Calculated properties

RPBE gives an O_3≡Si• defect near the interface of SiO₂ on the polar faces of 4H-SiC (4.6 Å into the amorphous SiO2 from interface 1, the Si face, (0001), of 4H-SiC against SiO2, total charge 0, reaction: Si-H + H2S → Si-SH + H2) (remark: one path at one site in one model; an end point may not be fully relaxed; not checked against measurements) an energy of the initial state relative to the neutral passivated site alone and H2S in the gas of 1.15 eV and an energy of the transition state relative to the neutral passivated site alone and H2S in the gas of 2.83 eV.